Simulation summary

Crystal, Space group, Case, Functional, Remark, ΔEf [eV]
hexagonal Sc4P3Te, P6_3/mmc, "neutral Te interstitial, vs. pure elements, 48 atoms/cell", PET-MAD-S 1.6 (machine-learned potential), -, 4.69
monoclinic MgAl4O7, C2/c, "neutral vacant O site (site 3 of 4), vs. pure elements, 48 atoms/cell", r2SCAN+rVV10, -, 6.93
W4C3, I4/mmm, "neutral C vacancy (site 2 of 2), 35-atom cell, C-rich", PBEsol, -, -0.30
orthorhombic BaAg2AlSe4, I222, "neutral vacant Al site, vs. pure elements, 32 atoms/cell", r2SCAN, -, 4.63
tetragonal LaTi2Rh2, I4/mmm, "neutral vacant Ti site, vs. pure elements, 25 atoms/cell", PBEsol, -, 2.49
hexagonal Zr4GaGeC2, P-6m2, "neutral vacant Ge site, vs. pure elements, 32 atoms/cell", r2SCAN, doubtful, 2.31
tetragonal Ta3W2Fe, P4/mmm, "neutral vacant W site, vs. pure elements, 24 atoms/cell", BLYP, doubtful: it includes the strain energy of another functional's geometry, 2.00
cubic Cu7Zn, Fm-3m, "neutral vacant Cu site (next to 10 Cu and 2 Zn), supercell size: 32 atoms, chemical potential limit: Cu-rich", PBEsol, -, 1.12
tetragonal RbAgI2, I-4m2, "neutral vacant Rb site, vs. pure elements, 36 atoms/cell", PET-OMat-S+D3(BJ) (machine-learned potential), -, 2.91
YRuIn3, Pm-3m, "neutral Ru-on-In antisite (14-fold site), 30-atom cell, from the pure elements", PET-OMat-S (machine-learned potential), -, 1.13
monoclinic BaAg2SiSe2Te2, C2, "neutral vacant Ba site, vs. pure elements, 32 atoms/cell", PBEsol, -, 4.80
monoclinic Zn8Se3Te5, Cm, "neutral Se antisite on the Te site (site 3 of 5), vs. pure elements, 32 atoms/cell", r2SCAN, doubtful: it includes the strain energy of another functional's geometry, -0.58
orthorhombic LiSrBi, Pnma, "neutral Bi antisite on the Sr site, vs. pure elements, 24 atoms/cell", HSE06, doubtful: it includes the strain energy of another functional's geometry, 2.88
monoclinic Ag3Al5, P2/m, "neutral vacant Ag site (next to 6 Ag and 6 Al), supercell size: 32 atoms, chemical potential limit: Ag-rich", LDA, doubtful: it includes the strain energy of another functional's geometry, 0.91
M-carbon (C), -, "neutral Li interstitial, vs. pure elements, 32 atoms/cell", AM05, doubtful: it includes the strain energy of another functional's geometry, 4.78
monoclinic SnPt2S2Se4, Cm, "neutral vacant Se site (site 2 of 4), vs. pure elements, 36 atoms/cell", MACE-MPA-0+D3(BJ) (machine-learned potential), -, 1.82
VW3Cr2B4, C2, "neutral W vacancy (site 1 of 2), 30-atom cell, from the pure elements", PBEsol, doubtful: it relaxed to a cell whose proportions differ from the given one's by over 8%, 3.14
hexagonal Sc3Co2In4, P-6, "neutral Sc antisite on the In site (10-fold site), vs. pure elements, 27 atoms/cell", SevenNet-0 (machine-learned potential), -, -0.49
trigonal Ca2Au3Zn6, P31m, "neutral Ca antisite on the Zn site (8-fold site), vs. pure elements, 33 atoms/cell", r2SCAN, doubtful, 0.69
monoclinic SrAlVO5, C2/c, "neutral vacant O site (4-fold site), vs. pure elements, 32 atoms/cell", r2SCAN+rVV10, doubtful: it includes the strain energy of another functional's geometry, 5.71
Ba2Au3Si, Pmm2, "neutral Si vacancy, 24-atom cell, from the pure elements", MACE-MPA-0 (machine-learned potential), -, 0.61
trigonal Mg3Zn3S4Te2, P3m1, "neutral vacant Te site (next to 4 Mg), vs. pure elements, 36 atoms/cell", r2SCAN, -, 2.60
tetragonal Ni2HfGe2, I4/mmm, "neutral Ge antisite on the Ni site, vs. pure elements, 25 atoms/cell", AM05, doubtful: it includes the strain energy of another functional's geometry, 2.06
rhombohedral KICl2, R-3m, "neutral I antisite on the Cl site, vs. pure elements, 28 atoms/cell", PBEsol, -, 0.53
PdPt3S4, P42/m, "neutral S vacancy, 32-atom cell, from the pure elements", r2SCAN+SOC, -, 3.82
monoclinic Fe4CoPdNi2, Pm, "neutral Fe antisite on the Co site (site 2 of 2), vs. pure elements, 48 atoms/cell", SevenNet-l3i5 (machine-learned potential), -, 0.30
monoclinic In7GaP7Sb, Cm, "neutral In antisite on the P site (site 1 of 7), vs. pure elements, 32 atoms/cell", HSE06, doubtful: it includes the strain energy of another functional's geometry, 2.69
hexagonal PdCu3, P6_3/mmc, "neutral N interstitial, supercell size: 24 atoms, chemical potential limit: Pd-rich", HSE06, doubtful: it includes the strain energy of another functional's geometry, 2.18
orthorhombic Ti2Ru3Ir3Al4, Imm2, "neutral vacant Ru site (site 2 of 3), vs. pure elements, 24 atoms/cell", r2SCAN, -, 2.33
Ga6P3AsSb2, P3m1, "neutral Sb vacancy (site 2 of 2), 36-atom cell, from the pure elements", LDA, doubtful: it includes the strain energy of another functional's geometry, 2.27
triclinic Mo3S3Se2Te, P1, "neutral O interstitial, vs. pure elements, 36 atoms/cell", PBEsol, doubtful: it includes the strain energy of another functional's geometry, 0.95
cubic MgY3C, Pm-3m, "neutral vacant C site, vs. pure elements, 40 atoms/cell", HSE06, doubtful: it includes the strain energy of another functional's geometry, 0.96